Simulation summary

antimony replacing one silicon atom in the outermost layer of the (0001) surface of Ti5Si3 terminated by silicon and titanium was studied in rev-vdW-DF2, where its height of Sb above the clean surface's top atoms equals 0.53 Å, its displacement of Sb from the lattice site equals 0.53 Å, its distance from Sb to the nearest Ti equals 2.73 Å, its Bader charge of Sb equals -1.13 e and its largest displacement of a host atom equals 0.28 Å.

substitutional Sb at the Si site 2.1 Å below the Sc-terminated ScSi(010) surface (c shortest, b longest axis (c < a < b)) was studied in rev-vdW-DF2, where its height of Sb above the clean surface's top atoms equals -2.18 Å, its displacement of Sb from the lattice site equals 0.11 Å, its distance from Sb to the nearest Sc equals 2.78 Å, its distance from Sb to the nearest Si equals 2.79 Å, its Bader charge of Sb equals -1.27 e and its largest displacement of a host atom equals 0.27 Å.